Simulation summary

## Gd<sub>2</sub>(C<sub>3</sub>H<sub>2</sub>O<sub>6</sub>)<sub>3</sub>·6H<sub>2</sub>O(0001) slab in R32, #155, terminated by 3 H over 3 H, 3 O and Gd
r2SCAN+rVV10 results
calculated gap at face: 4.21 eV

## Ca<sub>2</sub>Sn (dicalcium stannide) in Pnma, #62, self-trapped electron polaron
r2SCAN results
remark: no self-trapped carrier was found
trapping energy: 0.00 eV

## C<sub>6</sub>H<sub>8</sub>Cl<sub>2</sub>O<sub>4</sub>Pb<sub>2</sub>(010) slab in P2<sub>1</sub>/c, #14, terminated by Cl over Pb, from the bulk band edges
r2SCAN+rVV10 results
ionization energy: 7.45 eV

## RuBiO<sub>4</sub>(110) slab in C2/c, #15, terminated by O over Ru, from the bulk band edges
HSE06 results
ionization energy: 6.83 eV

## Ca<sub>3</sub>Al<sub>2</sub>O<sub>6</sub> (C3A) in I4/mmm, #139, point defect F<sub>O</sub>, Wyckoff position 8g (0, 0.5, 0.08), chemical potential limit giving the lowest defect formation energy
r2SCAN with HSE06 band edges results
formation energy with Fermi level in mid gap: -0.18 eV

## Sn<sub>2</sub>Ni<sub>4</sub>Ca in I4/mcm, #140, dilute solid solution of indium
r2SCAN results
remark: it replaces Sn; with a chemical potential of -0.72 eV for the replaced atom
heat of solution from its element: -0.32 eV

## BiAg<sub>3</sub>S<sub>3</sub> in P2<sub>1</sub>/c, #14, point defect Vac<sub>S</sub>, site multiplicity 4, Wyckoff letter e, coordinates 0.44 0.66 0.6
r2SCAN with HSE06 band edges results
remark: further charges may be stable
emission width at 300 K (hole capture at charge -2): 0.33 eV

## K<sub>3</sub>NS<sub>2</sub>O<sub>6</sub>·H<sub>2</sub>O(001) slab in P-1, #2, terminated by H over KO
r2SCAN results
outer atoms move out from slab middle (H): -0.42 Å